{"compound": "orthorhombic Hf3N5TiZr", "space_group": "Imm2, #44", "system": "[010]–[100] shear strain: +4.5%", "method": "PBE", "mean distance to the nearest neighbour [Å]": 2.227, "shortest distance from Ti to its first shell of neighbours [Å]": 2.187, "longest distance from Ti to its first shell of neighbours [Å]": 2.252}
{"compound": "tetragonal CoFe6Ni2Pd", "space_group": "P4mm, #99", "system": "uniaxial ε_[100] = +3%, ε⊥ = 0", "method": "PBEsol", "mean distance to the nearest neighbour [Å]": 2.480, "shortest distance from Co to its first shell of neighbours [Å]": 2.416, "longest distance from Co to its first shell of neighbours [Å]": 2.719}
{"compound": "monoclinic Pd3PtSi4", "space_group": "Pm, #6", "system": "(010) biaxial strain, ε∥ = +3.6%, ε⊥ = 0", "method": "r²SCAN", "mean distance to the nearest neighbour [Å]": 2.469, "shortest distance from Si to its first shell of neighbours [Å]": 2.452, "longest distance from Si to its first shell of neighbours [Å]": 2.906}
{"compound": "Rb2AgMnF6", "space_group": "Fm-3m", "system": "+1.6% uniaxial strain along [111], other dimensions held", "method": "PBEsol", "mean distance to the nearest neighbour [Å]": 2.206, "shortest distance from Rb to its first shell of neighbours [Å]": 3.039, "longest distance from Rb to its first shell of neighbours [Å]": 3.084}
{"compound": "orthorhombic Ge4HfNb", "space_group": "F222, #22", "system": "(001) biaxial strain, ε∥ = +3%, ε⊥ = 0", "method": "PBE", "mean distance to the nearest neighbour [Å]": 2.720, "shortest distance from Ge to its first shell of neighbours [Å]": 2.712, "longest distance from Ge to its first shell of neighbours [Å]": 3.480}
{"compound": "rhombohedral Co3Fe3Si2", "space_group": "R3m, #160", "system": "(0001) biaxial strain, ε∥ = +1%, ε⊥ = 0", "method": "LDA", "mean distance to the nearest neighbour [Å]": 2.373, "shortest distance from Co to its first shell of neighbours [Å]": 2.364, "longest distance from Co to its first shell of neighbours [Å]": 2.410}
{"compound": "triclinic NiO6V2", "system": "uniaxial ε_[001] = +2%, ε⊥ = 0", "method": "PBEsol", "mean distance to the nearest neighbour [Å]": 1.728, "shortest distance from V to its first shell of neighbours [Å]": 1.625, "longest distance from V to its first shell of neighbours [Å]": 2.003}
{"compound": "S4SnTi", "system": "sheet, uniaxially strained by +3% along a shortest lattice vector, transverse dimensions unchanged", "method": "PBE", "mean distance to the nearest neighbour [Å]": 2.497, "height between the outermost atoms [Å]": 2.861, "shortest distance from Ti to its first shell of neighbours [Å]": 2.476, "longest distance from Ti to its first shell of neighbours [Å]": 2.492}
{"compound": "WVN2", "space_group": "P3m1", "system": "+5.4% shear strain between [1-100] and [11-20]", "method": "LDA", "mean distance to the nearest neighbour [Å]": 1.872, "shortest distance from W to its first shell of neighbours [Å]": 1.958, "longest distance from W to its first shell of neighbours [Å]": 2.079}
{"compound": "rhombohedral CdInO4Sc", "space_group": "R3m, #160", "system": "(11-20) biaxial strain, ε∥ = -3%, ε⊥ = 0", "method": "PBEsol", "mean distance to the nearest neighbour [Å]": 2.063, "shortest distance from O to its first shell of neighbours [Å]": 2.010, "longest distance from O to its first shell of neighbours [Å]": 2.235}
{"compound": "monoclinic LiMnO2", "space_group": "P2/c, #13", "system": "[001]–[010] shear strain: +1.5%", "method": "PBE", "mean distance to the nearest neighbour [Å]": 1.950, "shortest distance from Mn to its first shell of neighbours [Å]": 1.903, "longest distance from Mn to its first shell of neighbours [Å]": 1.946}
{"compound": "M'-O4TaY", "system": "uniaxial ε_[001] = +2%, ε⊥ = 0", "method": "PBEsol", "mean distance to the nearest neighbour [Å]": 1.987, "shortest distance from Y to its first shell of neighbours [Å]": 2.302, "longest distance from Y to its first shell of neighbours [Å]": 2.508}
{"compound": "cubic BaHf2O6Sr", "space_group": "Fm-3m, #225", "system": "at the lattice parameters of BaSrTi2O6", "method": "PBEsol", "mean distance to the nearest neighbour [Å]": 2.131, "mean distance from the Hf site to its 6 nearest neighbours [Å]": 1.968}
{"compound": "SSe3SnV", "system": "sheet, biaxially strained in plane by -1.6%", "method": "PBEsol", "mean distance to the nearest neighbour [Å]": 2.443, "height between the outermost atoms [Å]": 3.125, "shortest distance from S to its first shell of neighbours [Å]": 2.293, "longest distance from S to its first shell of neighbours [Å]": 2.293}
{"compound": "orthorhombic AgCuInSn", "space_group": "Pmn21, #31", "system": "[100]–[010] shear strain: +1.2%", "method": "PBEsol", "mean distance to the nearest neighbour [Å]": 2.692, "shortest distance from Sn to its first shell of neighbours [Å]": 2.713, "longest distance from Sn to its first shell of neighbours [Å]": 3.321}
{"compound": "trigonal N2TaW", "space_group": "P3m1, #156", "system": "uniaxial ε_[0001] = +2%, ε⊥ = 0", "method": "r²SCAN", "mean distance to the nearest neighbour [Å]": 1.993, "shortest distance from Ta to its first shell of neighbours [Å]": 2.001, "longest distance from Ta to its first shell of neighbours [Å]": 2.094}